Simulation summary

Sr2ZrSnO6 [P4/m], +1% biaxial strain in the (110) plane, other dimensions held by PET-OMat-S (machine-learned potential) → energy relative to the unstrained cell 3.091 meV/atom, mean in-plane stress, positive in tension 3.448 GPa
Ni4GeSi3 [Pm, monoclinic], under biaxial strain of +1% in the (001) plane by DFT-PBE → volume 13 Å³/atom
K2PbZnBr6 [P4/mmm, tetragonal], pressure: 1.5 GPa by SevenNet-0 (machine-learned potential) → volume 34 Å³/atom
InGaAl2P4 [Pmm2] by GFN1-xTB (tight binding) → volume 23 Å³/atom